Simulation summary

orthorhombic GaCrSe3 (space group Cmc21, no. 36); HSE06 (remark: doubtful: the run may have ended in a false, metastable or unconverged electronic or spin state); maximum local spin moment: 3.165 Bohr magnetons
Mn2SnS6 (space group C2/m), sheet, 2 layers; v2-sregTM; maximum local spin moment: 2.961 Bohr magnetons